Relaxed structures from a DFT study of interstitial H in amorphous In-Sc oxide (In:Sc = 5:1)

They can include metastable forms and reference structures, such as a clean host or a free molecule. Learned potentials proposed many of the starting structures, and made any amorphous part.

A periodic cell (HIn50O90Sc10, charge +1), relaxed in r2SCAN:
151
Lattice="12.5075 0 0 0 12.5075 0 0 0 12.5075" pbc="T T T"
In 9.302 8.537 0.075
O 0.38 11.498 0.283
O 11.107 7.602 0.543
Sc 10.875 12.298 0.521
O 5.335 10.914 0.644
O 0.473 5.551 0.685
O 8.36 3.229 0.832
In 7.375 11.478 0.844
In 8.059 5.375 0.923
In 2.125 6.884 1.023
In 12.432 9.39 1.038
O 6.505 1.062 1.119
O 3.688 8.382 1.143
O 10.441 10.182 1.119
In 4.483 0.362 1.247
O 11.592 3.183 1.17
In 1.217 3.634 1.204
O 9.062 0.194 1.363
O 5.848 5.521 1.378
In 5.702 7.609 1.366
O 7.87 7.587 1.375
O 2.825 11.542 1.571
In 4.578 3.899 1.975
O 2.747 5.079 2.173
In 11.611 6.196 2.215
Sc 4.158 10.149 2.212
In 1.103 12.402 2.201
In 8.14 1.842 2.333
O 9.663 5.6 2.264
O 0.639 7.732 2.355
O 11.559 0.405 2.526
O 3.999 1.941 2.46
O 1.216 2.133 2.677
O 7.896 10.474 2.831
O 5.644 8.841 3.032
O 0 10.392 3.032
Sc 11.523 2.557 3.052
In 10.02 10.482 3.119
O 4.933 11.822 3.398
O 12.084 4.601 3.53
In 7.876 8.083 3.522
O 9.561 2.671 3.746
O 6.886 2.797 3.791
O 7.435 6.101 3.966
O 9.894 8.579 4.021
In 1.15 8.888 4.009
O 4.566 3.962 4.135
In 9.187 4.856 4.067
O 3.109 9.648 4.096
In 5.165 1.607 4.154
In 3.016 5.46 4.284
O 1.533 12.362 4.35
In 6.682 11.006 4.473
In 11.949 12.274 4.665
In 1.827 2.007 4.784
O 12.151 1.897 4.916
O 4.708 6.529 4.882
O 1.605 6.903 4.885
O 10.038 11.531 4.88
Sc 6.11 4.996 5.028
In 4.76 8.578 5.077
O 6.766 0.522 5.164
O 6.907 8.901 5.247
In 3.318 11.537 5.175
O 10.413 6.08 5.338
O 1.837 4.101 5.414
In 8.142 2.152 5.524
In 12.407 5.227 5.484
O 3.7 1.144 5.59
O 8.138 4.26 5.803
O 0.227 9.116 5.843
In 10.759 8.196 5.934
O 5.11 10.791 5.999
O 9.644 1.433 6.755
O 7.769 11.09 6.784
O 11.83 12.251 6.835
Sc 1.705 7.568 6.871
O 1.444 1.964 7.01
In 11.776 1.99 6.978
O 5.518 4.852 6.989
O 3.766 8.39 6.953
Sc 9.735 11.655 6.952
O 11.34 4.104 7.055
In 9.335 5.391 7.139
O 12.433 6.633 7.12
O 9.059 7.617 7.148
In 7.458 9.026 7.23
O 2.401 11.27 7.197
In 6.131 12.407 7.183
In 2.532 3.806 7.424
In 0.32 10.57 7.519
O 7.002 1.82 7.58
O 2.689 5.914 7.638
O 10.659 9.753 7.565
In 2.852 0.696 7.985
In 4.714 6.589 7.975
O 1.452 8.992 8.325
O 3.839 2.559 8.428
O 6.388 7.705 8.434
In 5.866 3.447 8.5
O 8.229 4.18 8.594
Sc 3.507 9.745 8.551
O 4.634 12.044 8.636
In 8.92 2.043 8.719
In 12.086 5.243 8.725
O 9.371 12.387 8.884
O 11.406 1.929 9.015
O 10.218 6.198 8.999
Sc 9.831 8.298 9.021
O 1.38 4.158 9.168
O 8.263 9.644 9.166
O 4.552 5.068 9.636
O 3.45 7.801 9.597
O 0.266 11.156 9.669
In 11.266 0.054 9.904
O 1.905 1.061 9.909
In 2.464 5.885 9.921
O 0.464 6.758 10.116
O 5.136 9.766 10.15
O 5.726 2.245 10.215
In 8.667 5.377 10.264
In 0.741 8.969 10.273
In 0.461 2.6 10.424
In 6.822 8.524 10.397
Sc 8.485 11.274 10.386
O 11.104 8.998 10.548
O 2.693 10.231 10.513
O 11.615 4.2 10.637
O 8.655 7.5 10.714
In 5.169 11.747 10.726
In 3.694 2.386 10.825
O 8.824 2.354 10.764
H 10.887 9.944 10.798
O 7.065 12.404 11.17
O 10.228 11.387 11.299
In 1.766 11.929 11.252
Sc 3.721 8.585 11.426
O 7.118 4.813 11.496
In 11.671 6.095 11.643
O 3.752 0.407 11.725
O 11.594 1.28 11.676
In 5.136 5.38 11.653
O 3.186 6.283 11.843
O 5.579 7.552 11.764
In 6.965 2.39 11.854
O 1.951 3.04 11.864
O 7.888 9.918 11.939
O 9.757 5.262 12.048
In 10.281 3.104 12.076
O 1.367 8.567 12.225
O 4.808 3.385 12.45

A periodic cell (HIn50O90Sc10, charge +1), relaxed in HSE06:
151
Lattice="12.5075 0 0 0 12.5075 0 0 0 12.5075" pbc="T T T"
In 9.296 8.524 0.083
O 0.393 11.507 0.277
O 11.101 7.595 0.529
Sc 10.896 12.283 0.52
O 0.482 5.536 0.687
O 5.355 10.923 0.684
O 8.371 3.242 0.823
In 7.374 11.495 0.814
In 8.074 5.383 0.915
In 2.124 6.885 1.02
O 6.527 1.077 1.051
O 3.687 8.395 1.126
In 12.427 9.371 1.062
In 4.506 0.364 1.236
O 11.592 3.184 1.176
In 1.219 3.617 1.208
O 10.449 10.171 1.153
In 5.696 7.611 1.342
O 9.073 0.168 1.383
O 5.864 5.532 1.368
O 7.862 7.588 1.376
O 2.854 11.56 1.579
In 4.588 3.923 1.97
O 2.756 5.087 2.183
In 11.619 6.167 2.2
Sc 4.172 10.16 2.222
In 1.112 12.345 2.22
In 8.157 1.841 2.3
O 9.665 5.616 2.267
O 4.057 1.958 2.428
O 0.63 7.695 2.369
O 11.581 0.392 2.529
O 1.222 2.139 2.692
O 7.83 10.519 2.836
O 5.63 8.799 3.027
O 0.105 10.374 2.989
Sc 11.534 2.55 3.053
In 9.918 10.528 3.104
O 4.927 11.831 3.41
In 7.814 8.091 3.526
O 12.051 4.603 3.555
O 9.568 2.685 3.723
O 6.909 2.724 3.767
O 7.452 6.109 3.992
O 9.807 8.634 4.02
In 1.168 8.865 4.013
In 5.165 1.604 4.145
O 4.617 3.992 4.121
In 9.21 4.874 4.069
O 3.118 9.657 4.108
In 3.04 5.453 4.293
O 1.516 12.359 4.367
In 6.644 11.03 4.489
In 11.941 12.281 4.66
In 1.807 2.003 4.792
O 12.138 1.892 4.925
O 4.712 6.536 4.926
O 1.664 6.917 4.889
O 10.044 11.536 4.868
Sc 6.12 5.035 5.055
In 4.739 8.581 5.091
O 6.75 0.531 5.203
In 3.306 11.55 5.188
O 6.87 8.928 5.254
O 1.849 4.099 5.414
O 10.425 6.107 5.358
O 3.677 1.162 5.544
In 8.151 2.154 5.5
In 12.402 5.206 5.498
O 8.161 4.253 5.787
O 0.186 9.073 5.825
In 10.694 8.24 5.891
O 5.094 10.82 6.009
O 9.625 1.434 6.761
O 7.765 11.095 6.806
O 11.818 12.232 6.821
Sc 1.716 7.537 6.872
O 1.433 1.961 7.014
In 11.762 1.977 6.983
O 5.574 4.867 7.017
O 3.756 8.393 6.964
Sc 9.728 11.665 6.951
O 11.329 4.088 7.06
In 9.351 5.381 7.139
O 0.011 6.535 7.137
O 9.04 7.62 7.145
In 7.452 9.036 7.227
O 2.383 11.28 7.206
In 6.135 12.415 7.193
In 2.5 3.802 7.434
O 10.635 9.752 7.536
In 0.3 10.552 7.509
O 6.994 1.826 7.611
O 2.731 5.897 7.647
In 2.829 0.696 8.003
In 4.728 6.585 7.979
O 1.427 8.98 8.313
O 3.819 2.562 8.415
O 6.357 7.753 8.431
In 5.826 3.429 8.496
O 8.281 4.186 8.598
Sc 3.473 9.716 8.559
O 4.634 12.08 8.628
In 8.892 2.039 8.721
In 12.084 5.22 8.738
O 9.388 12.388 8.888
O 11.448 1.908 9.017
O 10.233 6.207 8.987
Sc 9.818 8.292 9.009
O 1.385 4.16 9.186
O 8.26 9.642 9.166
O 4.56 5.085 9.64
O 3.429 7.807 9.597
O 0.259 11.159 9.651
In 11.27 0.052 9.913
O 1.914 1.053 9.93
In 2.473 5.889 9.916
O 0.471 6.741 10.129
O 5.707 2.269 10.232
O 5.114 9.776 10.172
In 8.679 5.385 10.258
In 0.739 8.95 10.271
In 0.466 2.591 10.431
In 6.816 8.543 10.392
Sc 8.512 11.257 10.382
O 11.112 8.995 10.5
O 2.662 10.204 10.515
O 11.627 4.191 10.646
O 8.643 7.501 10.703
In 5.178 11.767 10.684
O 8.82 2.361 10.762
H 10.904 9.928 10.772
In 3.691 2.373 10.862
O 7.073 12.359 11.126
In 1.766 11.911 11.245
O 10.246 11.38 11.307
Sc 3.719 8.581 11.425
O 7.128 4.828 11.494
In 5.143 5.393 11.642
In 11.686 6.086 11.647
O 3.767 0.387 11.718
O 11.572 1.283 11.68
In 6.969 2.445 11.844
O 3.187 6.292 11.84
O 5.58 7.558 11.75
O 1.943 3.012 11.879
O 7.911 9.915 11.944
O 9.766 5.263 12.034
In 10.288 3.105 12.072
O 1.332 8.557 12.234
O 4.794 3.425 12.445

A periodic cell (HIn50O90Sc10, charge -1), relaxed in r2SCAN:
151
Lattice="12.5075 0 0 0 12.5075 0 0 0 12.5075" pbc="T T T"
O 0.382 11.517 0.267
Sc 10.837 12.345 0.523
O 0.382 5.607 0.571
O 10.999 7.643 0.669
O 8.245 3.189 0.792
In 8.027 5.4 0.876
O 5.373 10.845 0.851
In 2.07 6.889 0.957
In 12.386 9.396 1.028
In 7.399 11.483 1.019
In 1.144 3.699 1.127
O 3.648 8.378 1.103
O 10.412 10.245 1.086
In 4.527 0.293 1.161
O 11.541 3.217 1.166
O 5.8 5.523 1.285
In 5.696 7.632 1.263
O 7.864 7.613 1.296
O 9.096 0.227 1.482
O 2.856 11.524 1.586
In 4.507 3.858 1.886
O 6.441 0.745 2.067
O 2.684 5.07 2.071
In 1.161 12.48 2.134
O 9.628 5.491 2.213
In 11.561 6.183 2.155
O 0.631 7.716 2.34
Sc 4.146 10.106 2.286
O 3.957 1.868 2.358
In 8.16 1.886 2.394
O 11.635 0.449 2.506
O 1.231 2.189 2.605
O 7.912 10.367 2.91
Sc 11.542 2.568 3.046
O 5.61 8.703 3.012
O 12.46 10.359 3.026
In 10.055 10.426 3.125
O 12.109 4.624 3.482
In 7.804 8.116 3.482
O 4.892 11.571 3.658
O 9.578 2.716 3.755
O 6.865 2.965 3.905
O 7.38 6.119 3.916
In 5.297 1.453 3.954
O 4.489 3.971 3.986
O 9.845 8.542 4.04
In 1.131 8.869 3.989
In 9.149 4.914 4.06
In 2.961 5.433 4.191
O 3.087 9.595 4.177
O 1.61 12.346 4.292
In 6.743 10.986 4.591
In 12.043 12.268 4.607
In 1.925 2.002 4.69
O 10.158 11.518 4.844
O 12.228 1.907 4.875
Sc 6.091 4.897 4.928
O 4.652 6.428 4.883
O 1.577 6.869 4.856
In 4.71 8.447 5.016
O 6.893 0.539 5.107
O 10.422 6.09 5.313
O 6.771 8.884 5.278
In 3.405 11.542 5.265
O 3.772 1.198 5.436
O 1.827 4.086 5.374
In 8.17 2.227 5.518
In 12.4 5.218 5.451
O 8.16 4.336 5.81
O 0.222 9.092 5.825
In 10.747 8.198 5.939
O 5.142 10.986 6.413
O 7.958 11.015 6.519
O 9.703 1.454 6.69
Sc 1.678 7.547 6.838
O 11.909 12.257 6.784
In 11.825 1.985 6.936
O 5.492 4.826 6.925
O 3.727 8.365 6.898
Sc 9.841 11.649 6.916
O 1.482 1.945 6.956
O 11.358 4.095 7.029
In 9.336 5.447 7.133
O 12.417 6.618 7.092
O 9.041 7.645 7.139
In 7.464 9.083 7.238
O 2.391 11.261 7.209
In 6.422 12.454 7.204
In 2.552 3.801 7.361
O 7.086 1.949 7.483
In 0.325 10.551 7.508
O 2.696 5.904 7.613
O 10.717 9.751 7.575
In 4.725 6.575 7.907
In 2.767 0.699 8.015
O 1.428 8.949 8.308
O 3.83 2.551 8.394
In 5.872 3.451 8.445
O 6.299 7.818 8.41
In 9.014 2.085 8.645
O 8.209 4.218 8.577
Sc 3.468 9.623 8.559
In 12.091 5.24 8.71
O 9.435 12.406 8.809
H 4.116 12.28 8.941
O 11.419 1.928 8.979
O 10.214 6.203 8.972
O 1.386 4.118 9.102
Sc 9.841 8.352 9.075
O 6.736 11.967 9.135
O 8.301 9.693 9.163
O 4.578 5.047 9.596
O 3.498 7.781 9.559
O 0.179 11.123 9.665
O 1.837 1.067 9.933
In 2.482 5.852 9.879
In 11.223 0.059 9.953
O 0.555 6.711 10.045
O 5.693 2.175 10.123
In 8.628 5.447 10.218
In 0.599 8.951 10.249
O 5.003 9.902 10.212
Sc 8.3 11.471 10.332
In 0.436 2.64 10.409
In 6.751 8.683 10.356
O 2.537 10.13 10.472
O 11.625 4.279 10.633
O 11.079 8.509 10.641
In 5.29 11.983 10.571
O 8.88 2.392 10.688
O 8.517 7.529 10.675
In 3.672 2.385 10.79
In 1.746 11.885 11.205
O 7.098 4.778 11.429
Sc 3.662 8.612 11.412
O 10.009 11.653 11.354
In 11.577 6.345 11.532
In 5.135 5.396 11.613
O 6.955 0.199 11.747
O 3.748 0.385 11.69
O 11.633 1.355 11.671
In 7.008 2.443 11.704
O 5.544 7.585 11.681
O 1.971 3.12 11.816
O 3.183 6.261 11.808
O 7.808 10.032 11.888
In 10.3 3.184 12.026
O 9.723 5.317 12.004
O 1.281 8.534 12.21
O 4.877 3.31 12.394
In 9.299 8.654 12.439

A periodic cell (HIn50O90Sc10, charge -1), relaxed in HSE06:
151
Lattice="12.5075 0 0 0 12.5075 0 0 0 12.5075" pbc="T T T"
O 0.393 11.527 0.271
Sc 10.835 12.333 0.522
O 0.382 5.601 0.565
O 10.984 7.635 0.654
O 8.219 3.189 0.784
In 8.033 5.395 0.86
In 2.063 6.893 0.943
O 5.381 10.855 0.871
In 12.368 9.381 1.042
In 7.4 11.496 1.023
In 1.142 3.695 1.13
O 3.65 8.384 1.079
O 10.406 10.237 1.099
In 4.537 0.286 1.184
O 11.54 3.22 1.166
In 5.692 7.625 1.243
O 5.815 5.531 1.265
O 7.854 7.612 1.296
O 9.097 0.234 1.47
O 2.868 11.537 1.625
In 4.505 3.887 1.871
O 6.457 0.734 2.1
O 2.677 5.081 2.074
In 11.559 6.161 2.13
In 1.16 12.469 2.14
O 9.619 5.501 2.212
O 4.006 1.896 2.332
O 0.621 7.693 2.343
Sc 4.152 10.102 2.294
In 8.161 1.894 2.385
O 11.644 0.445 2.502
O 1.233 2.19 2.607
O 7.893 10.38 2.923
Sc 11.54 2.566 3.043
O 5.591 8.665 3.002
O 12.455 10.327 3.021
In 10.028 10.416 3.128
O 12.07 4.628 3.497
In 7.762 8.128 3.485
O 9.574 2.723 3.733
O 4.891 11.546 3.669
In 5.311 1.471 3.949
O 6.872 2.963 3.927
O 7.397 6.134 3.943
O 4.524 4.023 3.955
In 1.127 8.85 3.989
In 9.171 4.937 4.064
O 9.79 8.556 4.053
In 2.98 5.433 4.199
O 3.079 9.589 4.176
O 1.587 12.338 4.295
In 6.732 11.01 4.607
In 12.03 12.271 4.6
In 1.901 1.995 4.69
O 10.165 11.502 4.839
O 12.214 1.9 4.875
Sc 6.112 4.912 4.933
O 4.654 6.43 4.935
O 1.609 6.871 4.856
In 4.689 8.445 5.016
O 6.889 0.551 5.128
O 10.44 6.11 5.335
O 6.733 8.915 5.28
In 3.404 11.56 5.262
O 3.753 1.211 5.365
O 1.835 4.08 5.367
In 8.171 2.238 5.521
In 12.406 5.21 5.455
O 8.201 4.339 5.801
O 0.202 9.054 5.82
In 10.713 8.222 5.922
O 5.132 11.05 6.422
O 7.956 11.014 6.53
O 9.695 1.457 6.692
Sc 1.688 7.529 6.837
O 11.9 12.242 6.773
In 11.818 1.976 6.934
O 5.559 4.839 6.938
O 3.721 8.375 6.902
Sc 9.84 11.654 6.911
O 1.471 1.934 6.957
O 11.376 4.083 7.031
In 9.365 5.442 7.136
O 12.482 6.554 7.103
O 9.038 7.647 7.144
In 7.468 9.079 7.229
O 2.378 11.277 7.205
In 6.44 12.458 7.226
In 2.517 3.793 7.363
O 7.09 1.957 7.503
In 0.317 10.541 7.498
O 2.727 5.889 7.608
O 10.71 9.752 7.559
In 4.741 6.57 7.889
In 2.745 0.695 8.038
O 3.821 2.543 8.343
O 1.416 8.949 8.3
In 5.824 3.429 8.428
O 6.282 7.845 8.397
In 9.018 2.094 8.645
O 8.292 4.216 8.576
Sc 3.446 9.608 8.563
In 12.102 5.228 8.718
O 9.437 12.41 8.808
O 11.442 1.908 8.976
O 10.236 6.216 8.966
H 4.093 12.275 8.97
O 1.397 4.118 9.117
Sc 9.839 8.351 9.075
O 8.297 9.693 9.161
O 6.727 11.978 9.16
O 4.585 5.068 9.582
O 3.488 7.787 9.553
O 0.178 11.129 9.658
In 2.498 5.859 9.866
In 11.219 0.055 9.954
O 1.851 1.067 9.959
O 5.663 2.216 10.133
O 0.57 6.697 10.054
In 8.651 5.448 10.212
In 0.602 8.939 10.246
O 5.001 9.896 10.227
In 6.755 8.682 10.342
Sc 8.305 11.468 10.327
In 0.437 2.634 10.412
O 2.528 10.113 10.485
O 11.631 4.271 10.63
O 11.094 8.498 10.613
In 5.288 11.958 10.596
O 8.887 2.39 10.687
O 8.521 7.53 10.67
In 3.666 2.359 10.846
In 1.739 11.869 11.199
O 7.112 4.793 11.413
Sc 3.679 8.598 11.402
O 10.008 11.659 11.351
In 11.584 6.35 11.523
In 5.146 5.399 11.59
O 3.757 0.367 11.711
O 11.62 1.357 11.665
In 7.017 2.451 11.678
O 5.555 7.584 11.667
O 6.937 0.214 11.758
O 1.956 3.093 11.833
O 3.19 6.268 11.799
O 7.814 10.038 11.888
In 10.311 3.181 12.017
O 9.734 5.308 11.994
O 1.239 8.53 12.219
O 4.86 3.35 12.384
In 9.278 8.644 12.451

A periodic cell (In50O90Sc10), relaxed in r2SCAN:
150
Lattice="12.5075 0 0 0 12.5075 0 0 0 12.5075" pbc="T T T"
O 0.368 11.471 0.281
Sc 10.83 12.332 0.535
O 0.385 5.57 0.592
O 10.995 7.633 0.681
O 5.347 10.932 0.747
O 8.269 3.186 0.817
In 8.046 5.392 0.892
In 2.067 6.849 1.005
In 12.377 9.356 1.036
In 1.155 3.651 1.122
O 3.656 8.36 1.143
O 10.401 10.24 1.106
In 7.422 11.521 1.089
O 11.554 3.173 1.172
In 4.46 0.359 1.276
O 5.816 5.489 1.326
In 5.699 7.584 1.301
O 7.868 7.612 1.322
O 9.115 0.235 1.552
O 2.856 11.511 1.635
In 4.523 3.855 1.945
O 6.419 0.782 2.086
O 2.687 5.041 2.105
O 9.633 5.479 2.235
In 11.564 6.161 2.17
In 1.111 12.372 2.184
Sc 4.159 10.101 2.293
In 8.155 1.908 2.429
O 0.625 7.694 2.368
O 3.91 1.895 2.503
O 11.608 0.399 2.551
O 1.203 2.137 2.598
O 7.902 10.408 2.948
O 5.629 8.726 3.01
O 0.001 10.357 3.009
Sc 11.53 2.549 3.059
In 10.052 10.478 3.139
O 12.092 4.602 3.506
In 7.817 8.136 3.504
O 4.905 11.581 3.642
O 9.577 2.718 3.793
O 6.876 2.979 3.945
In 5.306 1.493 4.047
O 4.511 3.984 4.042
O 7.399 6.143 3.958
In 1.144 8.868 4.005
In 9.161 4.923 4.091
O 9.848 8.589 4.057
In 2.98 5.449 4.218
O 3.108 9.608 4.187
O 1.612 12.325 4.358
In 1.924 2.018 4.65
In 6.741 11.017 4.65
In 12.045 12.276 4.67
O 12.224 1.901 4.883
O 4.674 6.442 4.908
O 1.597 6.891 4.874
O 10.169 11.501 4.899
Sc 6.113 4.911 4.959
In 4.723 8.458 5.036
O 6.883 0.558 5.175
O 10.436 6.12 5.326
O 6.777 8.907 5.3
In 3.432 11.546 5.276
O 1.84 4.097 5.368
O 3.736 1.197 5.495
In 12.405 5.218 5.465
In 8.184 2.23 5.556
O 8.168 4.344 5.845
O 0.237 9.122 5.849
In 10.751 8.228 5.95
O 5.169 11.022 6.407
O 7.951 11.027 6.598
O 9.72 1.444 6.714
O 11.943 12.263 6.842
O 1.438 2.031 6.932
In 11.81 2.015 6.94
O 5.445 4.781 6.942
Sc 1.683 7.537 6.856
O 3.734 8.367 6.92
Sc 9.843 11.656 6.95
O 11.325 4.108 7.048
O 12.434 6.606 7.109
In 9.357 5.466 7.153
O 9.058 7.66 7.164
In 2.622 3.806 7.349
In 7.461 9.065 7.266
In 6.448 12.436 7.332
O 2.517 11.298 7.38
O 7.126 1.923 7.547
O 2.702 5.891 7.613
O 10.72 9.769 7.614
In 0.332 10.552 7.562
In 2.687 0.765 7.922
In 4.715 6.549 7.928
O 1.43 8.951 8.326
O 3.868 2.443 8.359
O 6.3 7.774 8.425
In 5.917 3.453 8.466
O 8.211 4.233 8.591
Sc 3.47 9.547 8.622
In 9.046 2.12 8.669
In 12.104 5.226 8.726
O 9.348 12.423 8.836
O 11.43 1.896 8.992
O 10.228 6.207 9.001
O 1.41 4.079 9.086
Sc 9.842 8.361 9.106
O 8.264 9.69 9.194
O 6.438 11.895 9.295
O 4.551 5.006 9.618
O 3.459 7.714 9.578
O 0.163 11.121 9.702
O 1.934 1.019 9.907
In 2.475 5.786 9.914
In 11.175 0.035 9.971
O 0.563 6.687 10.061
O 5.732 2.274 10.159
In 8.646 5.435 10.244
In 0.606 8.926 10.274
O 4.961 9.759 10.277
Sc 8.237 11.489 10.342
In 0.471 2.599 10.396
In 6.752 8.602 10.382
O 2.541 10.105 10.517
O 11.664 4.25 10.643
O 8.909 2.417 10.707
O 8.54 7.523 10.713
O 11.092 8.515 10.659
In 3.727 2.314 10.817
In 5.354 11.641 11.069
In 1.719 11.865 11.215
O 9.948 11.658 11.38
O 7.112 4.788 11.463
In 11.588 6.333 11.549
Sc 3.619 8.502 11.455
In 5.13 5.334 11.644
O 3.764 0.341 11.732
O 11.678 1.31 11.668
In 7.038 2.44 11.739
O 5.535 7.52 11.718
O 7.055 0.214 11.799
O 2 3.066 11.809
O 3.18 6.223 11.846
O 7.744 10.035 11.913
In 10.335 3.177 12.032
O 9.75 5.301 12.019
O 1.296 8.483 12.23
O 4.888 3.253 12.472
In 9.28 8.667 12.472

A periodic cell (HIn50O90Sc10, charge +1), relaxed in r2SCAN:
151
Lattice="12.5075 0 0 0 12.5075 0 0 0 12.5075" pbc="T T T"
O 4.915 3.357 0.022
O 0.34 11.425 0.385
O 11.149 7.507 0.611
O 5.34 10.877 0.627
Sc 11.062 0.321 0.662
O 8.239 3.272 0.742
O 0.473 5.324 0.791
In 8.039 5.436 0.858
In 7.383 11.437 0.865
O 6.54 0.972 1.026
In 2.137 6.829 1.044
In 12.411 9.337 1.023
O 10.417 10.097 0.992
O 11.021 2.328 1.056
O 3.666 8.381 1.146
In 4.499 0.371 1.33
In 1.702 3.611 1.293
O 5.907 5.579 1.349
O 7.921 7.612 1.307
In 5.727 7.66 1.302
O 9.112 0.07 1.554
O 2.883 11.519 1.659
In 4.997 3.841 2.122
O 9.717 5.352 2.136
In 8.169 1.841 2.237
O 2.967 5.092 2.196
In 11.616 6.169 2.249
Sc 4.2 10.122 2.214
In 1.091 12.145 2.282
O 0.677 7.648 2.362
O 3.92 2.027 2.453
O 1.092 2.169 2.628
O 11.586 0.284 2.663
O 7.844 10.475 2.855
Sc 11.485 2.536 3.045
O 5.663 8.809 3.015
O 0.053 10.289 2.999
In 9.974 10.662 2.963
O 6.689 2.893 3.318
O 4.995 11.874 3.385
O 11.981 4.519 3.523
In 7.86 8.197 3.472
O 9.471 2.637 3.777
O 9.893 8.686 3.901
In 9.165 4.891 4.01
O 7.479 6.193 3.964
In 1.183 8.826 4.013
O 3.131 9.66 4.111
In 5.125 1.675 4.176
O 4.618 3.969 4.331
In 3.062 5.456 4.304
O 1.484 12.338 4.388
In 6.718 11.113 4.53
In 1.766 2 4.748
In 11.921 12.259 4.764
O 12.087 1.886 4.909
O 4.709 6.591 4.881
O 1.621 6.88 4.892
O 10.03 11.473 4.886
O 6.776 0.701 5.136
Sc 6.13 5.146 5.107
In 4.773 8.627 5.108
In 3.3 11.536 5.186
O 1.788 4.096 5.34
O 10.424 6.13 5.263
O 6.89 8.973 5.251
O 3.622 1.131 5.518
In 8.223 2.165 5.547
In 12.386 5.222 5.467
O 8.12 4.252 5.735
In 10.674 8.298 5.827
O 0.208 9.089 5.832
O 5.129 10.915 6.006
O 7.753 11.174 6.729
O 9.679 1.396 6.775
Sc 1.697 7.554 6.893
O 11.828 12.261 6.904
O 1.412 1.974 6.984
In 11.775 2.013 7.002
O 11.274 4.109 7.031
O 3.746 8.453 6.969
Sc 9.733 11.648 6.96
O 5.721 5.059 7.072
In 9.334 5.433 7.084
O 12.494 6.549 7.126
O 9.047 7.649 7.084
In 7.466 9.071 7.227
O 2.383 11.278 7.203
In 6.129 12.478 7.243
In 2.518 3.823 7.35
O 10.644 9.777 7.535
In 0.319 10.543 7.508
O 7.064 1.843 7.613
O 2.738 5.911 7.6
In 2.912 0.743 7.921
O 3.985 2.592 8.031
In 4.702 6.663 8.039
O 6.379 7.777 8.438
O 1.402 8.968 8.369
In 5.876 3.498 8.452
O 8.29 4.162 8.568
Sc 3.428 9.774 8.599
In 8.976 2.055 8.73
In 12.043 5.231 8.729
O 4.618 12.064 8.656
O 10.199 6.22 8.939
O 9.419 12.353 8.921
O 11.355 1.955 9.048
O 1.353 4.146 9.097
Sc 9.856 8.368 9.054
O 8.223 9.728 9.139
O 4.507 5.047 9.65
O 3.408 7.794 9.606
O 0.229 11.114 9.651
O 2.108 1.172 9.85
In 11.29 0.024 9.871
In 2.46 5.849 9.916
O 0.482 6.683 10.111
O 5.658 2.294 10.156
In 8.587 5.502 10.159
O 5.043 9.761 10.159
In 0.568 8.966 10.297
In 0.546 2.622 10.393
In 6.761 8.598 10.388
Sc 8.415 11.327 10.383
O 8.553 7.549 10.645
O 11 8.808 10.604
O 2.64 10.318 10.574
O 11.631 4.153 10.728
O 8.845 2.179 10.797
In 5.02 11.71 10.793
In 3.731 2.361 10.925
O 6.946 12.405 11.029
In 1.611 12.047 11.251
O 7.102 4.847 11.403
Sc 3.619 8.597 11.44
O 12.304 0.976 11.493
O 10.106 11.761 11.536
In 5.113 5.361 11.672
In 11.762 6.084 11.683
O 5.525 7.563 11.733
O 3.687 0.423 11.847
In 6.913 2.338 11.796
O 2.041 3.195 11.825
O 9.726 5.392 11.946
O 3.159 6.236 11.859
O 7.947 9.964 11.912
In 10.095 3.303 12.021
H 10.287 10.953 12.099
O 1.344 8.482 12.195
In 9.39 8.481 12.435
